First-principles data

Within MACE-MPA-0+D3(BJ) (machine-learned potential), trigonal Hf3S3Se7Zr2 (P3m1) is found to have an incompressibility of 32 GPa.

rhombohedral Ga2SeTe (R3m) was studied in PET-OMAD-S+D3(BJ) (machine-learned potential), where its lowest optical-branch frequency at the BZ center (negative for an imaginary mode) equals 48.73 cm-1.

hexagonal BaI2 was studied in PET-OMAD-S+D3(BJ) (machine-learned potential), where its total energy with respect to the Pnma structure equals -1.28 meV per atom.

Within LDA, tetragonal NbO6Rb2Ta (P4/mmm) (with the lattice vectors of K2TaNbO6) is found to have an average nearest-neighbor distance of 2.139 Å and an average distance from the Rb site to its 12 nearest neighbors of 2.795 Å.

Within LDA, h-BN (P63/mmc) (under biaxial strain of -1.5% in the (0001) plane) is found to have an energy difference ΔE with respect to the unstrained lattice of 14.22 meV per atom and a direction-averaged in-plane stress σip (positive for tension) of -17.94 GPa.

rhombohedral Co2MnPd2 (R3m) (under biaxial strain of +2.4% in the (0001) plane) was studied in GGA-PBEsol, where its V/N equals 13.2 Å³ per atom.

orthorhombic HfSe4Zr (Pmmn) was studied in PBE0, where its calculated energy band gap equals 1.71 eV.

Within PET-OMat-S (machine-learned potential), half-Heusler FeSbV (with the lattice vectors of NbFeSb) is found to have an incompressibility of 100 GPa.

tetragonal GaTa (P4/mmm) was studied in PET-OMat-S (machine-learned potential), where its lowest optical-branch frequency at the BZ center (negative for an imaginary mode) equals 112.0 cm-1.

cubic Ni (Im-3m) was studied in GGA-PBE, where its electronic DOS in a window of about ±0.2 eV centered on the Fermi energy equals 2.038 states/eV per atom and its Fermi velocity averaged over the Fermi surface equals 2.669 10⁵ m/s.

CdPtInPb (F-43m) was studied in GGA-PBE, where its V/N equals 23.1 Å³ per atom.

trigonal Ag2InO4Sc (P-3m1) (under biaxial strain of -1% in the (0001) plane) was studied in GGA-PBE, where its calculated energy band gap equals 0.87 eV.

Within GGA-PBEsol, monoclinic Co2NiPt5Si8 (Cm) (uniaxially strained by +1% along [100]) is found to have an electronic DOS in a window of about ±0.4 eV centered on the Fermi energy of 0.258 states/eV per atom, an energy difference ΔE with respect to the unstrained lattice of 0.843 meV per atom and a uniaxial tensile stress (negative in compression) of 2.065 GPa.

trigonal Ga6N5P (P3m1) was studied in PET-OMat-S (machine-learned potential), where its V/N equals 13.0 Å³ per atom.

tetragonal Cd4O4PY (P4/mmm) was studied in PET-OMat-S (machine-learned potential), where its V/N equals 17.0 Å³ per atom.

monoclinic GeMg2N4Si (P21) (under biaxial strain of -0.5% in the (010) plane) was studied in PET-OMAD-S (machine-learned potential), where its V/N equals 11.1 Å³ per atom.

Within PET-OMat-S (machine-learned potential), trigonal CoFeNi (P3m1) is found to have a V/N of 11.1 Å³ per atom.

hexagonal AsFeMn (P-62m) was studied in r²SCAN (remark: doubtful), where its electronic DOS in a window of about ±0.2 eV centered on the Fermi energy equals 0.378 states/eV per atom and its near-EF spin polarization equals 40.82 %.

Within PET-OMat-S (machine-learned potential), fluorite-type Al2Au (under uniaxial strain of +1.5% in the [001] direction, other dimensions fixed) is found to have an energy difference ΔE with respect to the unstrained lattice of 0.645 meV per atom and a uniaxial tensile stress (negative in compression) of 0.690 GPa.

Within MACE-MPA-0 (machine-learned potential), Ca3NP (Pm-3m) is found to have a formation energy per atom of -1.04 eV/atom.

When unstrained BaSe (NaCl type, Fm-3m) is measured, the band gap is 3.42 eV (single crystal, 2 K, indirect, X conduction band to Gamma valence band). rock-salt BaSe (Fm-3m) (+2.4% uniaxial strain along [111]) was studied in GW (G0W0@PBE), where its calculated energy band gap equals 3.07 eV.

Within GGA-PBEsol, orthorhombic Ge7Sn (Amm2) (uniaxially strained by -1% along [100]) is found to have an electronic DOS in a window of about ±0.2 eV centered on the Fermi energy of 0.051 states/eV per atom, an energy difference ΔE with respect to the unstrained lattice of 0.809 meV per atom and a uniaxial tensile stress (negative in compression) of -0.938 GPa.

trigonal Mo2S3Se (P3m1) was studied in rVV10, where its lowest optical-branch frequency at the BZ center (negative for an imaginary mode) equals 30.27 cm-1.

Experiment gives unstrained ScAl (CsCl type, Pm-3m) a = 3.45 Å (298 K). B2 ScAl (Pm-3m) (+4.5% biaxial strain in the (111) plane) was studied in GGA-PBEsol, where its a equals 3.440 Å, its density equals 2.939 g/cc, its average nearest-neighbor distance equals 2.881 Å, its shortest Sc nearest-neighbour distance equals 2.881 Å, its first-shell Sc bond distance (max.) equals 3.011 Å and its out-of-plane strain ε⊥ for the (111) orientation equals -0.533 %.

rhombohedral Al3GaO6 (R3) was studied in LDA, where its electron effective mass m* equals 0.40 m_e.

NbZr3O8 (P-4m2) was studied in SevenNet-0 (machine-learned potential), where its V/N equals 11.6 Å³ per atom.

Within r²SCAN, orthorhombic Br3Cl3Cs2Pb2 (Pmm2) is found to have an a of 5.808 Å, a cell parameter along the b axis of 8.176 Å, a c of 8.266 Å, a density of 4.342 g/cc and an average nearest-neighbor distance of 3.068 Å.

Fe5B2Sn (I4/mcm) was studied in r²SCAN, where its electronic DOS in a window of about ±0.4 eV centered on the Fermi energy equals 0.582 states/eV per atom, its near-EF spin polarization equals -44.08 % and its maximum spin magnetic moment on a single atom equals 2.644 Bohr magnetons.

hexagonal MoP (P-6m2) (under biaxial strain of -1.5% in the (0001) plane) was studied in GGA-PBEsol, where its electronic DOS in a window of about ±0.2 eV centered on the Fermi energy equals 0.357 states/eV per atom, its Fermi velocity averaged over the Fermi surface equals 6.689 10⁵ m/s, its energy difference ΔE with respect to the unstrained lattice equals 8.375 meV per atom and its direction-averaged in-plane stress σip (positive for tension) equals -6.233 GPa.

Within LAK, monoclinic As4LaMg4Rb (P2/m) (remark: doubtful: it includes the strain energy of another functional's geometry) is found to have a formation energy per atom of -0.91 eV/atom.

Within r²SCAN, hexagonal MoSn2 (P6222) is found to have a formation energy per atom of 0.22 eV/atom.

Within GGA-PBEsol, orthorhombic InN2Sc (Pmm2) (under biaxial strain of +1.5% in the (001) plane) is found to have a V/N of 12.2 Å³ per atom.